Computed values

Task: estimate the ωB97X-D3(BJ) result for the gas-phase insertion Ti(CH3)2Cp2 + SiF2 → Ti(SiF2CH3)(CH3)Cp2.
Answer: Hirshfeld (stockholder) charge of titanium in the product 0.22 e and Hirshfeld (stockholder) charge of silicon in the product 0.33 e